First-principles data

Task: estimate the r2SCAN+rVV10 result for interstitial Na in 3R-MoS2 (space group R3m).
Answer: Q_Bader(Na), q = +1 0.83 e

Q: What does hybrid DFT (HSE06) give for Na adatom on free-standing monolayer 2H-MoTe2 (remark: such sites, shapes and spins missed their lab check)?
A: The Bader charge of Na for the defect in charge state 0 is 0.87 e, the nearest-neighbour Na–Te distance in charge state -1 is 3.00 Å, the out-of-plane height of Na above the monolayer's outer atomic plane in the -1 charge state is 2.14 Å and the Bader charge of Na for the defect in charge state -1 is 0.86 e.

Task: estimate the r2SCAN+rVV10 result for Na on As's site in monoclinic As2Se3 (space group P21/c) (on the 4e site with 3 Se neighbours at a mean 2.42 Å).
Answer: Q_Bader(Na), q = +2 0.86 e, Q_Bader(Na), q = +1 0.86 e, Q_Bader(Na), q = 0 0.86 e and Q_Bader(Na), q = -2 0.85 e

Q: What does r2SCAN+rVV10 give for a sodium-for-tungsten substitution (Na_W) in 2H-WSe2?
A: The Q_Bader(Na), q = 0 is 0.80 e.

Q: What does DFT (r2SCAN) give for a sodium-for-lithium substitution (Na_Li) in ferroelectric LiTaO3 (space group R3c, No. 161) (remark: this charge state isn't settled)?
A: The Q_Bader(Na), q = +4 is 0.87 e, the Q_Bader(Na), q = +3 is 0.88 e and the Q_Bader(Na), q = 0 is 0.86 e.

Task: estimate the r2SCAN+rVV10 result for the sodium interstitial (Na_i) in InP.
Answer: Q_Bader(Na), q = +1 0.79 e

Task: estimate the DFT (r2SCAN) result for a sodium-for-silicon substitution (Na_Si) in beta-Si3N4 (remark: this charge state isn't settled).
Answer: Q_Bader(Na), q = +3 0.87 e, Q_Bader(Na), q = 0 0.86 e, Q_Bader(Na), q = -1 0.85 e, Q_Bader(Na), q = -2 0.85 e and Q_Bader(Na), q = -3 0.82 e

Q: What does DFT (r2SCAN) give for Na on Zr's site in monoclinic ZrO2 (space group P21/c) (remark: this charge state isn't settled)?
A: The Q_Bader(Na), q = +1 is 0.86 e, the Q_Bader(Na), q = -1 is 0.87 e and the Q_Bader(Na), q = -3 is 0.87 e.

Task: estimate the DFT (r2SCAN) result for the sodium interstitial (Na_i) in c-BAs.
Answer: Q_Bader(Na), q = +1 0.76 e

Q: What does DFT (r2SCAN) give for interstitial Na in GaAl7N8 (space group Cm) (an ordered alloy)?
A: The Q_Bader(Na), q = +1 is 0.76 e.

Q: What does DFT (r2SCAN) give for a sodium-for-silicon substitution (Na_Si) in GeSi3 (space group P-4m2, No. 115) (an ordered alloy, on the 2g site with 2 Si + 2 Ge neighbours at a mean 2.38 Å) (remark: may be far off, from a poor partition)?
A: The Q_Bader(Na), q = +1 is 0.78 e and the Q_Bader(Na), q = -2 is 0.78 e.